Calculations on Hf-site K (K_Hf) in hafnon (HfSiO4) (1 in 8) with DFT (PBEsol) yield a net spin magnetisation per cell of 2.983 μB and a largest on-site spin moment of 0.152 μB. Calculations on neutral antisite Zn on the Fe sublattice (Zn_Fe) in Y4FeZn3 intermetallic (P4/mmm, No. 123) (32-atom cell) with DFT (PBEsol) (remark: doubtful) yield a net spin magnetisation per cell of 2.167 μB. Calculations on a neutral Mg vacancy (V_Mg) in MgGa2SnO6 (magnesium gallium tin oxide) (R3, No. 146) (40-atom cell) with SCAN yield a net spin magnetisation per cell of 2 μB and a largest on-site spin moment of 0.336 μB. With DFT (PBEsol), we obtain for neutral interstitial Rh (Rh_i) in Na2LiRhCl6 (sodium lithium rhodium chloride) (R3, No. 146) (30-atom cell) a net spin magnetisation per cell of 1 μB and a largest on-site spin moment of 1.086 μB. With LDA+U, we obtain for N substituting for O in PuOF (P4/nmm) (1 in 8) a net spin magnetisation per cell of 39 μB and a largest on-site spin moment of 4.285 μB. With rVV10, we obtain for a neutral In vacancy (site 1 of 6) in In3Se2S (P3m1) (36-atom cell) (remark: doubtful: the moment doesn't fit the electron count, so bands are partly filled on this k-mesh) a net spin magnetisation per cell of 0.556 μB and a largest on-site spin moment of 0.065 μB. Calculations on Sc-site Cd (Cd_Sc) in Na3ScF6 (sodium scandium fluoride) (P2_1/c, No. 14) (1 in 4) with DFT (PBEsol) yield a net spin magnetisation per cell of 1 μB and a largest on-site spin moment of 0.200 μB. Calculations on O-site Se (Se_O) in Ba2LaRuO6 (barium lanthanum ruthenium oxide) (R-3, No. 148) (1 in 18) with r²SCAN+rVV10 (remark: not the ground state) yield a net spin magnetisation per cell of 9 μB and a largest on-site spin moment of 1.781 μB.